Calculated properties

| compound | system | functional | remark | result |
|---|---|---|---|---|
| baddeleyite-type hafnium oxide | Zr_Hf-Y_Hf associate, charge +1, spin 1, about C1 symmetry, nucleus: Hf with 7 O at 2.08 to 2.15 Å, 2.15 Å from the atom with the most spin | r2SCAN on HSE06 geometries | the isotropic part lacks core polarization | isotropic ¹⁷⁷Hf hyperfine coupling a -19.4 MHz; axial ¹⁷⁷Hf hyperfine coupling b (A∥ = a + 2b) -0.13 MHz |
| otherwise clean InAs(111)B-2×2 | reaction Cl* → Cl(g) (desorption of a radical) at a surface As adatom, an adjacent As free of adsorbates, cell area 1.92 nm² | r2SCAN+rVV10 | - | length of the As-Cl bond before it breaks 2.24 Å |